Calculated properties

v2-sregTM predicts that Sc2MnCuSn4 (space group Amm2) (on the lattice of Sc2MnCuGa4) has a DOS near E<sub>F</sub> (about ±0.2 eV) of 0.410 states/eV per atom.
PBEsol gives Pt2FeCo (space group Imm2) a DOS near E<sub>F</sub> (about ±0.2 eV) of 1.008 states/eV per atom, a Fermi velocity averaged over the Fermi surface of 2.599 10⁵ m/s, a DOS spin polarization near E<sub>F</sub> of -63.62 %, a largest atomic spin magnetic moment of 2.903 μ_B, a magnetocrystalline anisotropy energy (positive for an easy axis) of -0.665 meV per atom and a magnetocrystalline anisotropy constant K (K > 0 for an easy axis) of -8.051 MJ/m³.
HSE06 predicts that Lu<sub>3</sub>ZrAs<sub>4</sub> (space group Cmmm, orthorhombic) has a DOS near E<sub>F</sub> (about ±0.2 eV) of 0.206 states/eV per atom.
r2SCAN gives alpha-W (-0.5% uniaxial strain parallel to [110]) a DOS near E<sub>F</sub> (about ±0.2 eV) of 0.391 states/eV per atom, a Fermi velocity averaged over the Fermi surface of 8.445 10⁵ m/s, an energy difference ΔE with respect to the unstrained lattice of 0.606 meV per atom and an applied uniaxial stress (σ > 0 for tension) of -2.320 GPa.
PBEsol predicts that NbAu<sub>6</sub>Ag (space group C2/m, monoclinic) (-3.6% uniaxial strain parallel to [001]) has a DOS near E<sub>F</sub> (about ±0.2 eV) of 0.462 states/eV per atom, an energy difference ΔE with respect to the unstrained lattice of 4.758 meV per atom and an applied uniaxial stress (σ > 0 for tension) of -2.397 GPa.
r2SCAN gives Mo<sub>2</sub>In<sub>2</sub>C (space group P6<sub>3</sub>/mmc, hexagonal) ((0001)-plane biaxial strain: +2%) a DOS near E<sub>F</sub> (about ±0.2 eV) of 0.531 states/eV per atom, an energy difference ΔE with respect to the unstrained lattice of 10.80 meV per atom and an avg. in-plane stress (+ = tension) of 5.019 GPa.
LDA gives C40 VSi2 (space group P6222) (+1% uniaxial strain along [0001]) a DOS near E<sub>F</sub> (about ±0.2 eV) of 0.603 states/eV per atom.
r2SCAN gives Mn<sub>2</sub>CuNiSe<sub>4</sub> (space group P-42m, tetragonal) (remark: doubtful) a DOS near E<sub>F</sub> (about ±0.2 eV) of 0.246 states/eV per atom, a DOS spin polarization near E<sub>F</sub> of 100 % and a largest atomic spin magnetic moment of 4.057 μ_B.
r2SCAN gives Ta<sub>2</sub>IrAl<sub>5</sub> (space group C2/m, monoclinic) (+3.6% uniaxial strain parallel to [010]) a DOS near E<sub>F</sub> (about ±0.2 eV) of 0.506 states/eV per atom, an energy difference ΔE with respect to the unstrained lattice of 13.24 meV per atom and an applied uniaxial stress (σ > 0 for tension) of 7.212 GPa.
HSE06 gives ordered ScSe<sub>0.2</sub>S<sub>0.8</sub> (space group R-3m, rhombohedral) a DOS near E<sub>F</sub> (about ±0.2 eV) of 0.475 states/eV per atom.
HSE06+D3(BJ) gives Al<sub>3</sub>BN<sub>2</sub>Sb<sub>2</sub> (space group Pm, monoclinic) a DOS near E<sub>F</sub> (about ±0.2 eV) of 0.215 states/eV per atom.
PBEsol gives V<sub>5</sub>Se<sub>4</sub> (space group I4/m, tetragonal) (same cell size and shape as Ta<sub>5</sub>Se<sub>4</sub>) a DOS near E<sub>F</sub> (about ±0.2 eV) of 0.925 states/eV per atom, an elastic constant C<sub>11</sub> of 37.14 GPa, an elastic constant C<sub>12</sub> of -28.66 GPa, an elastic constant C<sub>13</sub> of -40.75 GPa, an elastic constant C<sub>33</sub> of 60.68 GPa and an elastic constant C<sub>44</sub> of 51.21 GPa.
PBEsol predicts that AgPt<sub>7</sub> (space group R-3m, rhombohedral) (pressurized to 7.5 GPa) has a DOS near E<sub>F</sub> (about ±0.2 eV) of 1.490 states/eV per atom.
PBEsol gives TaC (space group P6<sub>3</sub>/mmc, hexagonal) a DOS near E<sub>F</sub> (about ±0.2 eV) of 0.419 states/eV per atom and a Fermi velocity averaged over the Fermi surface of 6.388 10⁵ m/s.
LAK gives Zr<sub>2</sub>TiWSi<sub>4</sub> (space group Pm, monoclinic) a DOS near E<sub>F</sub> (about ±0.2 eV) of 0.452 states/eV per atom.
r2SCAN gives Pd<sub>2</sub>Se<sub>3</sub> (space group R-3, rhombohedral) a DOS near E<sub>F</sub> (about ±0.2 eV) of 0.491 states/eV per atom.
SCAN predicts that ordered ScP<sub>0.5</sub>As<sub>0.5</sub> (space group R-3m, rhombohedral) has a DOS near E<sub>F</sub> (about ±0.2 eV) of 0.109 states/eV per atom.
OFR2 predicts that Sc<sub>4</sub>FeAl<sub>3</sub> (space group P4/mmm, tetragonal) ((001)-plane biaxial strain: +0.8%) has a DOS near E<sub>F</sub> (about ±0.2 eV) of 0.334 states/eV per atom and an avg. in-plane stress (+ = tension) of 0.851 GPa.
PBEsol gives HfTa4W5 (space group P4/mmm) (+2.4% shear strain between [100] and [001]) a DOS near E<sub>F</sub> (about ±0.2 eV) of 0.866 states/eV per atom, an energy difference ΔE with respect to the unstrained lattice of 2.813 meV per atom and a shear stress of 2.076 GPa.
LDA predicts that In<sub>2</sub>GaP<sub>2</sub>As (space group I4mm, tetragonal) has a DOS near E<sub>F</sub> (about ±0.2 eV) of 0.516 states/eV per atom.
LDA gives WSiC2 (space group R3m) (+1.6% uniaxial strain along [1-100], other dimensions held) a DOS near E<sub>F</sub> (about ±0.2 eV) of 0.394 states/eV per atom and a Fermi velocity averaged over the Fermi surface of 3.439 10⁵ m/s.
r2SCAN+D3(BJ) predicts that Au4TeSe5 (space group I4/m) (on the lattice of Ag4TeSe5) has a DOS near E<sub>F</sub> (about ±0.2 eV) of 0.438 states/eV per atom.
rSCAN gives SnSi<sub>4</sub>C (space group Imm2, orthorhombic) a DOS near E<sub>F</sub> (about ±0.2 eV) of 0.113 states/eV per atom.
WC predicts that MgLu<sub>3</sub>Rh<sub>3</sub>Zn<sub>2</sub> (space group Amm2, orthorhombic) has a DOS near E<sub>F</sub> (about ±0.2 eV) of 0.500 states/eV per atom.